Formula	Space group	System	Theory	Remark	Result
amorphous Si44O66 (SiOₓ, x = 1.5)	-	reaction Si-O + HF → Si-F + H-O of one molecule with one Si-O bond, at a typical bond of length 1.63 Å, where the Si under attack has 3 O and 1 Si neighbors and the departing O has 2 Si, at 146° to the bond	r2SCAN+rVV10	the glass is a bond-switching model	zero-point correction to the energy of the molecule beside the bond before it reacts (relative to the free gas and the empty glass) 0.07 eV; zero-point correction to the transition-state energy (relative to the free gas and the empty glass) 0.04 eV; zero-point correction to the reaction energy (from the free gas and the empty glass) 0.10 eV
a-InGaZnO4 cooled at a rate of 270 × 10¹² K/s	-	O atom (bonded to 3 In and 1 Ga; 3.59 Å from the defect) at an O vacancy (charge 0; the missing O was bonded to 2 In and 1 Ga; nearest metals Ga at 1.7 Å, In at 2.0 Å, In at 2.5 Å, Zn at 2.9 Å and In at 3.0 Å)	DFT (r2SCAN)	not checked against measurements; a learned potential made the glass; with the core hole its sign may differ	initial-state O 1s binding-energy shift (relative to its element's mean in the defect-free film) 0.52 eV; initial-state O 1s binding-energy shift (relative to the same atom without the defect) 0.12 eV
amorphous Al2O3 film surface with an areal OH density of 7.2/nm²	-	reaction O-H* + Hf(NEtMe)4 → O-Hf(NEtMe)3* + HNEtMe (Hf(NEtMe)4 = tetrakis(ethylmethylamido)hafnium), supercell area of 2.22 nm²	ωB97M-V//r2SCAN+rVV10	not checked against measurements; one patch of a glass that a learned potential made; the slab has a lower form	reaction energy (from the separated reactants to the adsorbed products) -2.04 eV; reaction energy (from the separated reactants to the separated products) -1.92 eV; desorption energy of the gaseous product 0.12 eV
β-trisilicon tetranitride	-	Y(Si) center, lowest-energy structure taken separately for each charge	hybrid DFT (HSE06)	the supercell may bias an open shell's anisotropy; not checked against measurements	lowest principal value of the elastic dipole (positive if it expands the crystal) (charge 0) 21.0 eV; middle principal value of the elastic dipole (positive if it expands the crystal) (charge 0) 29.1 eV; highest principal value of the elastic dipole (positive if it expands the crystal) (charge 0) 33.0 eV
amorphous layers of HfO2 and SiO2 between TiN(001) contacts with 1.7 × 10¹⁴ cm⁻² of additional oxygen	-	F on O's site (2.1 Å into the amorphous SiO2 from the electrode's outer plane; nearest its centre are F at 0.0 Å, Si at 1.6 Å and Ti at 2.2 Å) in a stack	PBEsol on r2SCAN geometries	atoms' shifts narrowly missed their lab check; one small model of the interface	initial-state Si 2p binding-energy shift caused by the defect (one atom 1.6 Å from the defect's centre) 0.95 eV; initial-state Ti 2p binding-energy shift caused by the defect (one atom 2.2 Å from the defect's centre) -0.41 eV; initial-state O 1s binding-energy shift caused by the defect (one atom 2.5 Å from the defect's centre) 0.47 eV; initial-state O 1s binding-energy shift caused by the defect (mean over 2 atoms 2.6 Å from the defect's centre) 0.47 eV; initial-state N 1s binding-energy shift caused by the defect (one atom 2.9 Å from the defect's centre) 0.08 eV; initial-state N 1s binding-energy shift caused by the defect (mean over 2 atoms 3.0 Å from the defect's centre) 0.10 eV
SiC	P63mc	triple Shockley stacking fault (9,3) on (0001), 6H polytype, Zhdanov numbers counted towards the Si face	HSE06 on r2SCAN geometries	-	step in an electron's potential energy across the fault (going towards the cation face) -0.243 eV
HfSiO4-covered Si(001)	-	O atom (bonded to 1 Si at 1.63 Å and 2 Hf at 2.05 to 2.19 Å; 5.9 Å into the amorphous HfSiO4 from the interface) in a stack	HSE06 ΔSCF	atoms' shifts narrowly missed their lab check; one small model of the interface	core-level O 1s binding-energy shift (relative to the mean line inside the amorphous HfSiO4) 0.48 eV
Mo-for-Ti substitution in amorphous Ti35Al15N50	-	averaged over sites	RPBE on r2SCAN geometries	not checked against measurements; a learned potential made the glass	substitution energy (against bulk Mo and bulk Ti) 2.30 eV
w-GaN:B with B at 4.17% of cation sites	-	(0001) film, -3% biaxial strain, one Ga46B2N48 SQS	DFT (r2SCAN)	not checked against measurements	static permittivity perpendicular to c (at fixed strain) 8.96; static permittivity along c (at fixed strain) 10.47
adsorbate-free GaP(110)	-	reaction PH3(g) → PH2* + H* (dissociative adsorption; PH2 goes to the Ga atom and H to the P atom) at two bonded surface atoms (bare Ga and bare P), simulation cell of area 1.25 nm²	r2SCAN+rVV10	-	P-Ga distance at the transition state (a bond that the reaction forms) 2.37 Å; H-P distance at the transition state (a bond that the reaction forms) 1.69 Å; P-H distance at the transition state (a bond that the reaction breaks) 1.77 Å; lower bound on the transition state's imaginary frequency 942 cm-1
free pair of neutral tin and rhenium atoms	-	energy: CM frame, scattering: classical, potential: repulsive part, state: lowest found	scalar-relativistic LDA	not checked against measurements	momentum-transfer cross section (at 100 eV) 5.51 Å²; momentum-transfer cross section (at 300 eV) 3.59 Å²; momentum-transfer cross section (at 1000 eV) 2.08 Å²; momentum-transfer cross section (at 3000 eV) 1.18 Å²
reaction NH* → H* + N* on N-terminated ε-TaN(10-11)	-	-	harmonic transition-state theory on RPBE//rev-vdW-DF2	-	log10 of the forward rate constant in s⁻¹ (200 °C) -2.9; log10 of the forward rate constant in s⁻¹ (300 °C) -0.2; log10 of the forward rate constant in s⁻¹ (400 °C) 1.8; log10 of the backward rate constant in s⁻¹ (300 °C, per site at unit coverages) -1.0
gaseous Ga(NMe3)	-	name: (trimethylamine)gallium	ωB97M-V without VV10//ωB97X-D3(BJ)	not checked against measurements	mean static electronic polarizability 17.5 Å³
Si(100)-2×1 surface saturated with H–Si–Si–OH dimers, all oriented the same way within a row	-	Zr atom (in C8H25N4Zr; bonded to 4 N, and to O of the surface) of reacted Zr(NMe2)4 (turned into C8H25N4Zr (with H from the slab, on O)), areal coverage of 0.85 per square nanometer	PBEsol ΔSCF on r2SCAN+rVV10 geometries	not checked against measurements; other products may be lower; less sure, as electrons probably drifted into a level that the hole pulls down; less sure for a transition metal in a compound	core-level Zr 3d5/2 binding-energy shift (relative to Zr bonded to 4 N in gaseous Zr(NMe2)4) -0.17 eV
non-crystalline Ga-Zn oxide of metal composition Ga:Zn = 1:1	-	Zn atom (bonded to 4 O; 3.89 Å from the defect) at an O vacancy (charge +2; the missing O was bonded to 2 Ga and 1 Zn; nearest metals Ga at 1.9 Å, Ga at 2.0 Å, Zn at 2.2 Å, Zn at 3.1 Å and Ga at 3.2 Å)	DFT (r2SCAN)	such values missed their lab check; a learned potential made the glass	quadrupole coupling C_Q of ⁶⁷Zn 27.7 MHz; field-gradient asymmetry η 0.64
W (110), bare	-	reaction Mo(CO)6 → Mo(CO)5* + CO* at a full inhibitor layer of 1,3-dimethylimidazol-2-ylidene (bound by IMe → C5H7N2* + ½ H2; 3.4 per nm²), supercell area of 1.48 nm²	rev-vdW-DF2//r2SCAN+rVV10	not checked against measurements; other bonds change too	reaction energy (from the separated reactants to the adsorbed products) -2.37 eV
BuNH2 adsorbed on Ru(0001), with a full layer of H in fcc hollows	-	coverage 0.99 × 10¹⁴ cm⁻², molecular state	r2SCAN+rVV10	not checked against measurements	adsorption energy (negative if bound) -0.77 eV
non-crystalline In-Zn oxide of metal composition In:Zn = 1:5	-	H atom (neighbours In at 1.82 Å (which has 4 O), In at 2.29 Å (4 O); nearest O at 2.79 and 2.90 Å) at an O vacancy holding one H (charge +1; as H on metal; the missing O was bonded to 3 In; nearest metals In at 2.1 Å, In at 2.2 Å, In at 2.9 Å, In at 3.5 Å and Zn at 3.6 Å)	HSE06 on r2SCAN geometries	such values missed their lab check, which had only other elements; a learned potential made the glass	quadrupole coupling C_Q of ²H 0.052 MHz; field-gradient asymmetry η 0.18
interstitial oxygen at the commensurate interface between tetragonal-phase WSi2(110) and silicon-terminated 3C-SiC(111)	-	1 solute per 0.71 nm², 4:9 surface unit cell match, twist angle 0.2°, SiC strain -1.7% and -2.5%	DFT (r2SCAN)	not checked against measurements; an idealized interface, with no sites tried inside the SiC	free-surface segregation energy from an interstitial site in bulk WSi2 (negative if bound) (solute on the WSi2 fracture surface) -4.94 eV
bare monoclinic HfO2(-111)	-	Cl atom (bonded to Hf of the surface) of the adsorbed product of the step SiMe3Cl → SiMe3* + Cl*, coverage 0.76 per nm²	r2SCAN ΔSCF on r2SCAN+rVV10 geometries	not checked against measurements; the product may have lower forms	core-level Cl 2p3/2 binding-energy shift (relative to Cl bonded to Si in gaseous SiMe3Cl) -2.59 eV; initial-state part of the Cl 2p3/2 shift (relative to Cl bonded to Si in gaseous SiMe3Cl) -1.11 eV; final-state (screening) part of the Cl 2p3/2 shift (relative to Cl bonded to Si in gaseous SiMe3Cl) -1.48 eV
SiH2Cl2 adsorbed on the clean AlN(10-10) surface	-	coverage 1.08 × 10¹⁴ cm⁻², molecular state	r2SCAN+rVV10	not checked against measurements; at best metastable, as a reacted form is lower in r2SCAN+rVV10	adsorption energy (negative if bound) -0.90 eV
H2S adsorbed on bare monoclinic ZrO2(001)	-	coverage 0.93 per nm², intact	r2SCAN+rVV10	not checked against measurements; the surface is metastable, as it has a lower form; at best metastable, as a reacted form is lower in r2SCAN+rVV10	adsorption energy (negative if bound) -0.99 eV
CH2NCH_ads → CH2NC_ads + H_ads on silicon-terminated NiSi2(111)	-	-	harmonic transition-state theory on rev-vdW-DF2	this method missed its lab check on barriers	log10 of the backward rate constant in s⁻¹ (300 °C, per site at unit coverages) 6.3
α-quartz SiO2	P3221	vacancy of Si next to interstitial H, charge 0, spin 1/2, about C1 symmetry, nucleus: Si with 4 O at 1.59 to 1.71 Å, 2.46 Å from the atom with the most spin	DD-PBE0 on HSE06 geometries	-	net spin on the atom (in its Voronoi cell) 0.003 electrons